DFT results

crystal; symmetry; theory; result
K₇Mg₃Ru₂Nb₂O₁₂F₉; No. 129; r2SCAN; "ρ 4.19 g/cm³; formation energy with respect to competing phases 15 meV atom⁻¹; cohesion energy 4.96 eV per atom"
ZnFeVO4; Imma; r2SCAN+U; calculated band gap 0.7 eV